DFT results

[PBE] ZrTiCu2 (P4/mmm), (110) surface, 6.7 Å film: mean distance to the nearest neighbour = 2.632 Å, distance between the film's outermost nuclei = 4.503 Å, shortest distance between two atoms = 2.528 Å
[PBEsol] MnFe2Si (Fm-3m), (110) surface, 7.8 Å film (remark: doubtful): mean distance to the nearest neighbour = 2.357 Å, distance between the film's outermost nuclei = 6.037 Å, shortest distance between two atoms = 2.302 Å
[PBE] (100)-oriented GaAlN2 surface (Pmn21), slab thickness = 4.8 Å: mean distance to the nearest neighbour = 1.850 Å, distance between the film's outermost nuclei = 3.264 Å, shortest distance between two atoms = 1.802 Å
[PBE] (110)-oriented Ga2Al2PN3 surface (Fmm2), slab thickness = 11.9 Å: mean distance to the nearest neighbour = 1.947 Å, distance between the film's outermost nuclei = 11.07 Å, shortest distance between two atoms = 1.802 Å
[PBEsol] (001)-oriented MnP-type VS surface, slab thickness = 8.6 Å: mean distance to the nearest neighbour = 2.264 Å, distance between the film's outermost nuclei = 7.485 Å, shortest distance between two atoms = 2.201 Å
[PBE+D3(BJ)] HfSnS2Se2 (Pm), sheet, 1 layer: mean distance to the nearest neighbour = 2.593 Å, height between the outermost atoms = 3.234 Å, lattice constant a = 3.660 Å, lattice constant b = 6.538 Å
[PBEsol] (010)-oriented BeZnSTe surface (Cm), slab thickness = 9.7 Å: mean distance to the nearest neighbour = 2.225 Å, distance between the film's outermost nuclei = 8.513 Å, shortest distance between two atoms = 2.029 Å
[PBEsol] (100)-oriented HfSi2 surface (Fddd), slab thickness = 5.0 Å: mean distance to the nearest neighbour = 2.505 Å, distance between the film's outermost nuclei = 3.619 Å, shortest distance between two atoms = 2.443 Å
[PBEsol] (11-20)-oriented MgPb2 surface (P-6m2), slab thickness = 3.5 Å: mean distance to the nearest neighbour = 3.094 Å, distance between the film's outermost nuclei = 1.947 Å, shortest distance between two atoms = 2.998 Å
[PBE] zinc-blende AlAs (F-43m), (110) surface, 16.2 Å film: mean distance to the nearest neighbour = 2.468 Å, distance between the film's outermost nuclei = 14.65 Å, shortest distance between two atoms = 2.445 Å
[PBEsol] (010)-oriented PdNiSi2 surface (Pmc21), slab thickness = 5.8 Å: mean distance to the nearest neighbour = 2.326 Å, distance between the film's outermost nuclei = 4.707 Å, shortest distance between two atoms = 2.292 Å
[PBEsol] (11-20)-oriented In2NSb surface (R3m), slab thickness = 3.9 Å: mean distance to the nearest neighbour = 2.254 Å, distance between the film's outermost nuclei = 3.294 Å, shortest distance between two atoms = 2.071 Å
[PBE] (010)-oriented GeSiO4 surface (Pc), slab thickness = 14.3 Å: mean distance to the nearest neighbour = 1.655 Å, distance between the film's outermost nuclei = 13.76 Å, shortest distance between two atoms = 1.625 Å
[PBE] NiAl, (110)-oriented film, thickness ≈ 12 Å, Cu substituted for the outermost Al: mean distance to the nearest neighbour = 2.449 Å, height between the outermost atoms = 10.13 Å, distance from a replaced site to the nearest atom of the rest of the film = 2.500 Å
[PBEsol] HfZrO4 (I41/a), (110) surface, 5.4 Å film: mean distance to the nearest neighbour = 2.054 Å, distance between the film's outermost nuclei = 4.559 Å
[PBE] (11-20)-oriented WC-type NbN surface, slab thickness = 4.4 Å: mean distance to the nearest neighbour = 2.118 Å, distance between the film's outermost nuclei = 2.778 Å, shortest distance between two atoms = 2.072 Å
[PBE] InAlO3 (R3c), (11-20) surface, 5.2 Å film: mean distance to the nearest neighbour = 1.931 Å, distance between the film's outermost nuclei = 4.380 Å, shortest distance between two atoms = 1.847 Å
[PBE] InGa2PAs2 (P3m1), (11-20) surface, 6.2 Å film: mean distance to the nearest neighbour = 2.465 Å, distance between the film's outermost nuclei = 4.927 Å, shortest distance between two atoms = 2.368 Å
[PBEsol] FeCo, (110) film, about 8 Å thick, with Al for the outermost Co: mean distance to the nearest neighbour = 2.411 Å, height between the outermost atoms = 6.575 Å, distance from a replaced site to the nearest atom of the rest of the film = 2.465 Å
[LDA] (110)-oriented RbKCl2 surface (P4/mmm), slab thickness = 12.5 Å: mean distance to the nearest neighbour = 3.065 Å, distance between the film's outermost nuclei = 9.531 Å, shortest distance between two atoms = 3.014 Å
[PBEsol] Sn, (100)-oriented film, thickness ≈ 9 Å, Si substituted for the outermost Sn: mean distance to the nearest neighbour = 2.809 Å, height between the outermost atoms = 4.646 Å, distance from a replaced site to the nearest atom of the rest of the film = 2.809 Å
[PBEsol] (010)-oriented CdZn3S4 surface (Amm2), slab thickness = 4.7 Å: mean distance to the nearest neighbour = 2.286 Å, distance between the film's outermost nuclei = 3.783 Å, shortest distance between two atoms = 2.257 Å
[PBE+D3(BJ)] BiSbSe2Te (R3m), free-standing 2D crystal, 3L: mean distance to the nearest neighbour = 2.901 Å, height between the outermost atoms = 26.46 Å, mean spacing of the layers = 9.623 Å
[PBEsol] (111)-oriented fcc Pt surface, slab thickness = 15.9 Å: mean distance to the nearest neighbour = 2.762 Å, distance between the film's outermost nuclei = 13.55 Å, shortest distance between two atoms = 2.759 Å